Computed values

At the LDA level, ZnVAlO₄ (Imma, #74) shows a density of states within about 0.4 eV of the Fermi level of 0.374 states/eV per atom, a spin polarisation near the Fermi level of 98.88 % and a largest spin moment on one atom of 1.781 μB.
At the HSE06 level, a (101̄0)-oriented Sc₂Co₃Al surface (P6₃/mmc, #194) (t_film = 8.7 Å) shows a largest spin moment on one atom of 1.834 μB.
At the r2SCAN+rVV10 level, Ge substituting for O (Ge_O) in Ca₄IrO₆ (R3̄c, #167) (1 out of 24) shows a net spin moment of the cell of 2 μB and a largest spin moment on one atom of 0.446 μB.
According to r2SCAN, a (110)-oriented Ta₂Ru₃IrAl₂ surface (P4mm, #99) (t_film = 8.7 Å) has a surface energy of 2.23 J/m².
At the PBEsol level, a (010)-oriented K₂LiInAs₂ surface (Cmce, #64) (t_film = 7.8 Å) shows a calculated band gap of 0.60 eV.
According to HSE06, the (110) surface of Ga2AsSb (I-42d) (6.3 Å film) has a surface energy of 0.62 J/m².
According to TPSSh, In substituting for Pb (In_Pb) in CsNaPbF₆ (P312, #149) (doped with 25% indium) has a calculated widest gap near the Fermi level of 4.445 eV, a calculated gap between filled and empty levels of 0.379 eV, a net spin moment of the cell of 1 μB and a largest spin moment on one atom of 0.212 μB.
At the PBEsol level, CmO (Fm3̄m, #225) (remark: not the ground state) shows a net magnetic moment of 3.23 μB per atom.